We ran RPBE on r2SCAN geometries on substitutional V on the Ta site in amorphous Ni50Ta50 (mean across local environments, one per site) (remark: not checked against measurements; a learned potential made the glass; only 2 sites gave a value; sites were chosen for an easy hop of the host's atom) and found that its binding energy to a neighboring Ta vacancy (positive = attractive) is -0.35 eV and its hopping barrier to a neighbouring vacant Ta site is 0.28 eV.
When Pd on Ta's site in amorphous Ta50N32O18 (mean over sites) is calculated with r2SCAN (remark: not checked against measurements; a learned potential made the glass; some hops differ from the host atom's; only 2 sites gave a value; sites were chosen for an easy hop of the host's atom), the binding energy to a neighboring Ta vacancy (positive = attractive) is -0.05 eV and the activation energy offset from tantalum self-diffusion by vacancy hopping (migration energy difference minus vacancy binding energy) is 0.14 eV.
We ran RPBE on r2SCAN geometries on Mg on Ta's site in amorphous Ta39Al14N47 (mean over sites) (remark: not checked against measurements; a learned potential made the glass; sites were chosen for an easy hop of the host's atom) and found that its binding energy to a neighboring Ta vacancy (positive = attractive) is -0.21 eV.
We ran RPBE on r2SCAN geometries on substitutional Pd on the Ta site in amorphous Ta4N (mean across local environments, one per site) (remark: not checked against measurements; a learned potential made the glass; sites were chosen for an easy hop of the host's atom) and found that its binding energy to a neighboring Ta vacancy (positive = attractive) is 0.02 eV, its hopping barrier to a neighbouring vacant Ta site is 0.89 eV and its activation energy offset from tantalum self-diffusion by vacancy hopping (migration energy difference minus vacancy binding energy) is -0.02 eV.
We ran RPBE on r2SCAN geometries on substitutional Be on the Ta site in amorphous Ni50Ta50 (mean across local environments, one per site) (remark: not checked against measurements; a learned potential made the glass; some hops differ from the host atom's; only 2 sites gave a value; sites were chosen for an easy hop of the host's atom) and found that its binding energy to a neighboring Ta vacancy (positive = attractive) is -0.34 eV.
When substitutional B on the Ta site in amorphous Ta4N (mean across local environments, one per site) is calculated with r2SCAN (remark: not checked against measurements; a learned potential made the glass; some hops differ from the host atom's; sites were chosen for an easy hop of the host's atom), the binding energy to a neighboring Ta vacancy (positive = attractive) is -0.58 eV and the activation energy offset from tantalum self-diffusion by vacancy hopping (migration energy difference minus vacancy binding energy) is 0.85 eV.
When substitutional Ga on the Ta site in amorphous Ir45Ta55 (mean across local environments, one per site) is calculated with r2SCAN (remark: not checked against measurements; a learned potential made the glass; only 2 sites gave a value; sites were chosen for an easy hop of the host's atom), the binding energy to a neighboring Ta vacancy (positive = attractive) is -0.30 eV.
We ran r2SCAN on substitutional Zn on the Ta site in amorphous Ru37Ta37N26 (mean across local environments, one per site) (remark: not checked against measurements; a learned potential made the glass; only 2 sites gave a value; sites were chosen for an easy hop of the host's atom) and found that its binding energy to a neighboring Ta vacancy (positive = attractive) is -0.39 eV.